[ωB97M-V/SMD//B3LYP-D4 with no outer waters] aqueous half-reaction [TiOF2(OH)2]²⁻ + H2O + H⁺ + e⁻ ⇌ [TiF2(OH)3(H2O)]²⁻ (remark: this method missed its lab check; the method's mean absolute error on like measurements is 0.49 V): standard reduction potential vs. SHE = -0.78 V
[r2SCAN-D4/SMD//B3LYP-D4 with 12 explicit outer waters] aqueous redox couple [WOF2(OH)2]⁻/[WF2(OH)3(H2O)]⁻, written as [WOF2(OH)2]⁻ + H2O + H⁺ + e⁻ ⇌ [WF2(OH)3(H2O)]⁻ (remark: the method's mean absolute error on like measurements is 0.30 V): standard reduction potential vs. SHE = -1.14 V
[DLPNO-CCSD(T)/CBS//B3LYP-D4 plus ωB97M-V/SMD solvation with no outer waters] the aqueous half-reaction [GeF(OH)4]⁻ + 2 H⁺ + 2 e⁻ ⇌ [GeF(OH)2]⁻ + 2 H2O (remark: the same calculation in ωB97M-V/SMD missed its lab check; the method's mean absolute error on like measurements is 0.29 V): standard reduction potential vs. SHE = -0.08 V
[ωB97M-V/SMD//B3LYP-D4 with 12 explicit outer waters] [TiF(H2O)5]³⁺/[TiF(H2O)5]²⁺ redox couple in water (remark: the method's mean absolute error on like measurements is 0.19 V): standard reduction potential vs. SHE = 0.95 V
[r2SCAN-D4/SMD//B3LYP-D4 with 12 explicit outer waters] the aqueous half-reaction [MoOF(OH)3(H2O)]⁻ + H⁺ + e⁻ ⇌ [MoF(OH)4(H2O)]⁻ (remark: the method's mean absolute error on like measurements is 0.30 V): standard reduction potential vs. SHE = -0.64 V
[ωB97M-V/C-PCM//B3LYP-D4 with no outer waters and a literature proton hydration energy] the aqueous half-reaction [Cu(C6H6NO6)(H2O)2]⁻ + e⁻ ⇌ [Cu(C6H6NO6)(H2O)]²⁻ + H2O, ligand, in any protonation state: nitrilotriacetate (remark: the same calculation in ωB97M-V/SMD missed its lab check): standard reduction potential vs. SHE = -0.36 V
[r2SCAN-D4/SMD//B3LYP-D4 with no outer waters] aqueous redox couple [VOF3(H2O)]⁻/[VF3(OH)(H2O)2]⁻, written as [VOF3(H2O)]⁻ + H2O + H⁺ + e⁻ ⇌ [VF3(OH)(H2O)2]⁻ (remark: the same calculation in ωB97M-V/SMD missed its lab check; the method's mean absolute error on like measurements is 0.26 V): standard reduction potential vs. SHE = -0.37 V
[ωB97M-V/SMD//B3LYP-D4 with 12 explicit outer waters] aqueous [Ru(C2H6O7P2)(H2O)4]⁺/[Ru(C2H6O7P2)(H2O)4] redox couple, ligand, in any protonation state: 1-hydroxyethane-1,1-diphosphonate (remark: the method's mean absolute error on like measurements is 0.19 V): standard reduction potential vs. SHE = 0.16 V
[ωB97M-V/SMD//B3LYP-D4 with 12 explicit outer waters plus a DLPNO-CCSD(T) correction found without them] aqueous [AsO3(C6H5O2)]²⁻ + 2 H⁺ + 2 e⁻ → [AsO(C6H4O2)(OH)]²⁻ + H2O, ligand, in any protonation state: catecholate (remark: the method's mean absolute error on like measurements is 0.08 V): standard reduction potential vs. SHE = 0.37 V